crystal, system, functional, remark, C_Q(¹⁷O) [MHz], electric-field-gradient (EFG) asymmetry η
amorphous InGaZnO4, "O atom (bonded to 1 In and 3 Ga; 2.63 Å from the defect) at an O vacancy (charge +2; the missing O was bonded to 1 In, 1 Ga and 1 Zn; nearest metals Ga at 2.1 Å, Zn at 2.1 Å, In at 2.5 Å, Ga at 3.0 Å and Zn at 3.4 Å)", DFT-r2SCAN, such values missed their lab check; a learned potential made the glass, -2.78, 0.67